Calculated properties

r²SCAN+rVV10 gives the CsSn6Te8(4-2-21) surface (#147) an E_surf of 0.38 J/m². r2SCAN gives the zinc tin antimonide(100) surface (#122) an E_surf of 0.57 J/m².